Formula  System  Functional  Minimum bond distance r(Ti–O_lig) [Å]  Longest bond length from Ti to the ligand's O [Å]  Ti–OOH distance [Å]  Shortest Ti–O(aqua) bond length [Å]  Longest Ti–O(H2O) bond [Å]
aqueous-phase [Ti(SO3)(OH)2(H2O)2]  distorted octahedral, singlet, ligand bound by 2 O; ligand, in any protonation state: sulfite  B3LYP-D4/C-PCM with no outer waters  1.963  2.029  1.811  2.131  2.208